Calculated properties

Formula	Case	Functional	Remark	Initial-state Ga 1s binding-energy shift (relative to its element's mean in the defect-free film) [eV]	Initial-state Ga 1s binding-energy shift (relative to the same atom without the defect) [eV]
melt-quenched amorphous InGaZnO₄ (quench rate 3 K/ps)	Ga atom (bonded to 5 O; 3.67 Å from the defect) at interstitial H (charge -1; as H on metal; nearest metals Zn at 1.6 Å, Ga at 2.0 Å, Zn at 2.2 Å, Zn at 2.8 Å and Ga at 2.9 Å)	DFT (r2SCAN)	not checked against measurements; a learned potential made the glass; usually not the lowest form at this charge; without the cell's charged background, about 0.2 eV higher per unit of positive charge; with the core hole its sign may differ	0.18	0.26